Crystal, Symmetry, Case, Functional, Remark, Work function [eV]
cubic Nb₃Al, #223, "free-standing wire, 0.42 nm across and running along [100],, 4-atom AlNb₃ repeat unit", PBEsol on rescaled r2SCAN geometries, this method missed its lab check on elements' work functions; counted from a Fermi level inside its gap, 3.86